PBEsol gives ordered YSc<sub>0.5</sub>In<sub>0.5</sub>N<sub>2</sub> (space group No. 25) ([001] axis strained uniaxially by -3.6%) a volume per atom of 12.8 Å³/atom.

r2SCAN+D3(BJ) gives ZrSn<sub>2</sub>S<sub>5</sub>Se (space group No. 156) a heat of formation of -0.99 eV/atom.

HSE06 predicts that ZnRuAs (space group No. 129) has a calculated E<sub>g</sub> of 0.00 eV.

r2SCAN gives TaIrSi (space group No. 216) (-1.5% equibiaxial strain in (001)) an E(ε) − E(0) of 7.357 meV atom⁻¹ and a mean in-plane stress σ<sub>∥</sub> (positive = tensile) of -4.535 GPa.

HSE06 predicts that MgSc<sub>2</sub>Ni (space group No. 123) has a lowest Γ-point phonon frequency excluding acoustic modes (imaginary reported as negative) of 131.4 cm⁻¹.

r2SCAN+D3(BJ) predicts that TiPt2Se4Te2 (space group P-3m1) (-1% uniaxial strain along [11-20]) has a lowest Γ-point phonon frequency excluding acoustic modes (imaginary reported as negative) of 26.22 cm⁻¹.

PBEsol gives CaMg<sub>5</sub>P<sub>4</sub> (space group No. 164) an elastic tensor component C<sub>13</sub> of 31.88 GPa, an elastic tensor component C<sub>33</sub> of 101.7 GPa, an elastic tensor component C<sub>44</sub> of 38.97 GPa, a Hill-averaged Poisson ratio of 0.259, a longitudinal sound velocity v<sub>l</sub> (polycrystalline) of 6.839 km s⁻¹ and a transverse acoustic velocity v<sub>T</sub> in polycrystalline form of 3.898 km s⁻¹.

r2SCAN gives La2Al2SeS3 (space group Pm) a total (electronic + ionic) dielectric constant of 40.1.